DFT results

Q: What does PET-MAD-S 1.6 (machine-learned potential) give for a neutral V_Au center (4-fold site) in tetragonal Ba2MgAu3Zn4 (P-4m2, #115) (30-atom supercell, referenced to the pure elements)?
A: The formation energy is 1.8 eV.

Task: estimate the mBEEF result for a neutral V_Na center in trigonal NaLiBe2P2 (P-3m1, #164) (54-atom supercell, referenced to the pure elements) (remark: doubtful: it includes the strain energy of another functional's geometry).
Answer: formation energy 2.3 eV

Task: estimate the HSE06 result for a neutral V_S center (next to 1 Cd and 3 Mg) in triclinic Mg3Cd4S4Se3 (P1, #1) (28-atom supercell, referenced to the pure elements).
Answer: formation energy 3.9 eV

Q: What does HSE06 give for a neutral V_Ti center (site 2 of 3) in rhombohedral Ti5Ga2N3 (R-3m, #166) (40-atom supercell, referenced to the pure elements) (remark: doubtful: it includes the strain energy of another functional's geometry)?
A: The formation energy is 3.3 eV.

Task: estimate the HSE06 result for a neutral Sn_Te center (site 2 of 3) in monoclinic ordered Sn0.8Ge0.2Te (C2/m, #12) (30-atom supercell, referenced to the pure elements) (remark: doubtful: it includes the strain energy of another functional's geometry).
Answer: formation energy 1.4 eV

Task: estimate the PET-OMAD-S (machine-learned potential) result for a neutral Ga_i center in monoclinic In3Ga2AlAs6 (Pm, #6) (24-atom supercell, referenced to the pure elements).
Answer: formation energy 1.7 eV

Task: estimate the MS0 result for a neutral Hg_Zn center (site 3 of 4) in monoclinic Cd3HgZn4S8 (Pm, #6) (32-atom supercell, referenced to the pure elements) (remark: doubtful: it includes the strain energy of another functional's geometry).
Answer: formation energy 1.2 eV

Task: estimate the PBEsol result for a neutral H_i center in tetragonal Pt3Cu2Al3 (P4mm, #99) (32-atom supercell, referenced to the pure elements).
Answer: formation energy 0.3 eV

Task: estimate the PET-OMAD-S+D3(BJ) (machine-learned potential) result for a neutral Ti_i center in trigonal ordered Hf0.2Ti0.8S2 (P-3m1, #164) (60-atom supercell, referenced to the pure elements).
Answer: formation energy -2.9 eV

Task: estimate the MACE-MPA-0 (machine-learned potential) result for a neutral Ga_Cr center in rhombohedral Zn2Cr3GaSe8 (R-3m, #166) (28-atom supercell, referenced to the pure elements) (remark: not the ground state).
Answer: formation energy 0.3 eV

Task: estimate the HSE06 result for a neutral V_Se center (site 3 of 4) in triclinic K2B2Se7 (P-1, #2) (44-atom supercell, referenced to the pure elements).
Answer: formation energy 0.7 eV

Q: What does MACE-MPA-0 (machine-learned potential) give for a neutral O interstitial in NaNpCO5 (Pmn21) (32-atom cell, from the pure elements)?
A: The formation energy is -0.5 eV.